We ran r²SCAN+rVV10 on an unsupported (001) nanosheet comprising 6 cationic layers of orthorhombic Pca21-HfO2 (polar axis [001], (1×2) surface cell of 52 Å² with 3 × (OH⁻ adsorbed on the P+ surface, H⁺ on the P− surface)) (remark: not checked against measurements) and found that its mean length of the bonds from OH to its 2 coordinating metal ions at the positive polar termination is 2.19 angstrom and its average Bader charge qB of OH bridging 2 cations on the positively polarised face is -0.68 e.
We ran r²SCAN+rVV10 on an unsupported (111) nanosheet comprising 5 cationic layers of orthorhombic Pca21-ZrO2 (polar axis [001], (1×2) surface cell of 92 Å² with 3 × (OH⁻ adsorbed on the P+ surface, H⁺ on the P− surface)) (remark: not checked against measurements) and found that its mean length of the bonds from OH to its 2 coordinating metal ions at the positive polar termination is 2.21 angstrom and its average Bader charge qB of OH bridging 2 cations on the positively polarised face is -0.70 e.
When an unsupported (111) nanosheet comprising 5 cationic layers of orthorhombic Pca21-Hf0.5Zr0.5O2 (polar axis along c, alternating Hf and Zr planes, 4 H2O adsorbed per 45 Å² surface cell on each side) is calculated with r²SCAN+rVV10 (remark: not checked against measurements), the average M–(μ_2-OH) bond length at the P− surface is 2.14 angstrom, the mean Bader charge on OH bonded to 2 cations at the negative polar face is -0.69 e, the mean Bader charge of H2O bound to no cations (at the polarization's negative face) is 0.00 e, the avg. H2O–cation bond length (H2O bound to 1 cation, negative polar face) is 2.30 angstrom and the average Bader charge of H2O coordinated to 1 cation on the negatively polarized surface is 0.02 e.